First-principles data

r2SCAN gives Ca$_3$MgV$_2$O$_9$ [P$\bar{3}$c1, #165] a net magnetization of 0.00 μB/atom. r²SCAN+rVV10 gives Sr$_2$InO$_3$Cl [P4/nmm, #129] a net magnetization of 0.00 μB/atom. r2SCAN gives RbBr$_2$F [P4/nmm, #129] a net magnetization of 0.00 μB/atom. vdW-DF-cx gives TlLaOF$_2$ [R$\bar{3}$m, #166] a net magnetization of 0.00 μB/atom. r²SCAN+rVV10 predicts that β-SrNH has a net magnetization of 0.00 μB/atom. PBEsol gives La3Ni2Cu2Zn4 [Immm] a net magnetization of 0.00 μB/atom. r2SCAN predicts that Be71Al [P-62m] has a net magnetization of 0.00 μB/atom. r²SCAN+rVV10 predicts that Ra$_3$BiBO$_3$ [P$\bar{4}$2$_1$m, #113] has a net magnetization of 0.00 μB/atom. r²SCAN+rVV10 gives LiCu2I3 [Imm2] a net magnetization of 0.00 μB/atom. r2SCAN gives brucite Mg(OH)2 [P-3m1] a net magnetization of 0.00 μB/atom. r2SCAN predicts that Bi2MgO6 [P42/mnm] has a net magnetization of 0.00 μB/atom. r2SCAN gives brownmillerite Sr$_2$In$_2$O$_5$ a net magnetization of 0.00 μB/atom. r2SCAN predicts that Ca$_2$NdNbO$_6$ [R3, #146] (remark: 4f moments left out) has a net magnetization of 0.00 μB/atom. PBEsol gives ThPa$_9$ [P4/nmm, #129] a net magnetization of 0.00 μB/atom. HSE06+D3 gives TlAlSe$_2$ [I4/mcm, #140] a net magnetization of 0.00 μB/atom. PBEsol gives MgMo2B2 [P4/mbm] a net magnetization of 0.00 μB/atom. r2SCAN predicts that magnesite (MgCO$_3$) [R$\bar{3}$c, #167] has a net magnetization of 0.00 μB/atom. r²SCAN+rVV10 gives Li$_2$PbF$_6$ [P$\bar{3}$1m, #162] a net magnetization of 0.00 μB/atom. r2SCAN predicts that CoAl12 [I4/mmm] has a net magnetization of 0.00 μB/atom. r2SCAN predicts that Zr6Cu16Al7 [Fm-3m] has a net magnetization of 0.00 μB/atom. r2SCAN predicts that GdCuO$_3$ [R$\bar{3}$c, #167] has a net magnetization of 0.00 μB/atom. r²SCAN+rVV10 gives Rb2ZnSnTe4 [I-42m] a net magnetization of 0.00 μB/atom. PBEsol predicts that NdAlTeO$_6$ [P312, #149] (remark: 4f moments left out) has a net magnetization of 0.00 μB/atom. r²SCAN+rVV10 gives Ba$_5$P$_3$Cl [P6$_3$/mcm, #193] a net magnetization of 0.00 μB/atom.